Computed values

We ran r2SCAN+rVV10 on AgGeTeS [Cm] and found that its DOS at the Fermi level is 0.17 per eV per atom.

We ran r2SCAN+U on Ca2FeRhO6 [P21/c] and found that its DOS at the Fermi level is 0.21 per eV per atom.

We ran r²SCAN on MgNb2Ir2 [P4/mbm] and found that its DOS at the Fermi level is 0.62 per eV per atom.

We ran r²SCAN on CaYAu6 [C2/m] and found that its DOS at the Fermi level is 0.35 per eV per atom.

When SrAgZnSn2 [I-4m2] is calculated with r²SCAN, the DOS at the Fermi level is 0.22 per eV per atom.

We ran r2SCAN+rVV10 on YInTe2 [R-3m] and found that its DOS at the Fermi level is 0.016 per eV per atom.

When Pu2Br5 [P21/m] is calculated with r2SCAN+rVV10, the DOS at the Fermi level is 0.86 per eV per atom.

When B2 YIn [Pm-3m] is calculated with r²SCAN, the DOS at the Fermi level is 0.46 per eV per atom.

We ran r²SCAN on Ca5Ni6Ge6 [Im-3m] and found that its DOS at the Fermi level is 0.36 per eV per atom.

We ran r²SCAN on YRhZnGe2 [I-4m2] and found that its DOS at the Fermi level is 0.33 per eV per atom.

We ran r²SCAN on Zr5Au3S [P63/mcm] and found that its DOS at the Fermi level is 0.85 per eV per atom.

We ran r²SCAN on Hf3Co2Ni [Cmmm] and found that its DOS at the Fermi level is 0.61 per eV per atom.

When LaNiRhGa [R3m] is calculated with r²SCAN, the DOS at the Fermi level is 0.51 per eV per atom.

We ran r²SCAN on YbCuSi [P63/mmc] and found that its DOS at the Fermi level is 1.56 per eV per atom.

When Fe3Zn4 [I4/mmm] is calculated with r²SCAN, the DOS at the Fermi level is 0.33 per eV per atom.

We ran r²SCAN on Mg4PtSn3 [P4/mmm] and found that its DOS at the Fermi level is 0.38 per eV per atom.

When BaAu11Al [C2/m] is calculated with r²SCAN, the DOS at the Fermi level is 0.26 per eV per atom.

When Pd5Pt3 [I-4m2] is calculated with r²SCAN, the DOS at the Fermi level is 1.54 per eV per atom.

We ran r²SCAN on Zr4C2Sb [Cmcm] and found that its DOS at the Fermi level is 0.29 per eV per atom.

We ran r²SCAN on YCoSi3 [Cmmm] and found that its DOS at the Fermi level is 0.51 per eV per atom.

When Mg3Cu5 [Cmmm] is calculated with r²SCAN, the DOS at the Fermi level is 0.30 per eV per atom.

We ran r²SCAN on RhPt3Zn [Cmcm] and found that its DOS at the Fermi level is 0.84 per eV per atom.

We ran r²SCAN on SrIr2SnSb [P4/nmm] and found that its DOS at the Fermi level is 0.57 per eV per atom.

When Ag4CuTe3Se8 [C2/m] is calculated with r²SCAN, the DOS at the Fermi level is 0.50 per eV per atom.